Computed values

We ran HSEsol on SnGeSc2Sb2S8 [C222] (remark: doubtful: it includes the strain energy of another functional's geometry) and found that its ΔH_mix relative to SnScSbS4 (I-4m2) and GeScSbS4 (I-4m2) is -0.648 meV atom⁻¹.